Computed values

Sc5P4O (space group I4), Ta replacing Sc (13-fold site), with 20% tantalum
functional: DFT-HSE06
N(E) within ~0.4 eV of EF: 0.321 states/eV per atom

2H-TaS2 (space group P63/mmc)
functional: rev-vdW-DF2
N(E) within ~0.4 eV of EF: 0.637 states/eV per atom

permingeatite (Cu3SbSe4), As replacing Cu (site 1 of 2), 1 in every 12 substituted
functional: HISS
N(E) within ~0.4 eV of EF: 0.204 states/eV per atom

TiMo3S2Se6 (space group P3m1), Ta replacing Mo (site 2 of 3), 1 in every 12 substituted
functional: DFT-r2SCAN
N(E) within ~0.4 eV of EF: 0.208 states/eV per atom

Sr3NbTi2O9 (space group Cmmm)
functional: DFT-PBEsol
N(E) within ~0.4 eV of EF: 0.181 states/eV per atom

La9ScSn2 (space group P4/mmm), Ga substituting for Sn, 1 in 4
functional: r²SCAN+SOC
N(E) within ~0.4 eV of EF: 1.264 states/eV per atom

NbRh (space group P4/mmm), W substituting for Nb, 25% W
functional: PBEsol+SOC
N(E) within ~0.4 eV of EF: 0.804 states/eV per atom

ordered Ba0.5Ca0.5Au5 (space group Pmmm), neutral Au-site vacancy (site 2 of 5), 24-atom supercell
functional: mBEEF
N(E) within ~0.4 eV of EF: 0.334 states/eV per atom